According to LDA, CSe2 (C2/c) (remark: without LO-TO splitting) has a maximum zone-center phonon frequency (no LO-TO splitting) of 1229 cm-1.
At the GGA-PBEsol level, BrH2I3Tl2 (Fmm2) (-0.5% biaxial strain parallel to (001)) shows a lowest Γ-point phonon frequency excluding acoustic modes (imaginary reported as negative) of 19.78 cm-1.
At the GGA-PBEsol level, AlCr2Fe (Pmmm) (+1.2% biaxial strain parallel to (001)) (remark: doubtful) shows a length of lattice vector a of 2.929 Å, a b-axis length of 3.920 Å, a length of lattice vector c of 4.071 Å, a crystal density of 6.636 g/cm^3, a ⟨d_NN⟩ of 2.447 Å and a minimum distance from Al to its nearest neighbors of 2.447 Å.
According to DD-RSH-CAM, InAl3P2As2 (P-4m2) has a computed E_g (direct) of 2.043 eV.